* Mg3Pd2Au(010) surface (space group Cmmm): learned potential, on a structure that it relaxed and DFT didn't ΔE_ads of C* (MLFF energy, MLFF-optimised geometry) 3.60 eV, CH3 adsorption energy from relaxation with a machine-learned potential 0.78 eV, ΔE_C* − ΔE_CH3* (ML potential, structure optimized with the same potential) 2.82 eV
* YPt2(10-12) surface (space group P6_3/mmc): PET-MAD, on a structure that it relaxed and DFT didn't ΔE_ads of C* (MLFF energy, MLFF-optimised geometry) 2.65 eV
* VCr2C2(001) surface (space group Cmcm): learned potential, on a structure that it relaxed and DFT didn't ΔE_ads of C* (MLFF energy, MLFF-optimised geometry) 1.46 eV, ΔE_ads of O* (MLFF energy, MLFF-optimised geometry) -1.82 eV, E_ads(C) − E_ads(O) (MLIP relaxation and energies) 3.27 eV